Crystal  Space group  Case  Method  Valence band maximum below the vacuum level [eV]
Al4SiO8  C2/m  (001) surface, 14.8 Å film  RPBE  6.43